{"formula": "Ba4UPu3O12", "sg": "P-1", "xc": "r²SCAN+U", "average Bader volume per Ba atom [Å3]": 24.4, "average Bader volume per U atom [Å3]": 15.1, "average Bader volume per Pu atom [Å3]": 16.4, "average Bader volume per O atom [Å3]": 15.0}
{"formula": "As2CsO8Ta", "sg": "No. 12", "xc": "DFT-r2SCAN", "electron effective mass [m_0]": 1.10}
{"formula": "Tl2UZr2Se6", "sg": "C2/m", "xc": "r²SCAN+rVV10", "density of states at the Fermi level with spin-orbit coupling [per eV per atom]": 0.37}
{"formula": "TiMnGe", "sg": "Pnma", "xc": "DFT-r2SCAN", "Mn–Ge nearest-neighbor distance [Å]": 2.46, "Ti–Ge nearest-neighbor distance [Å]": 2.64}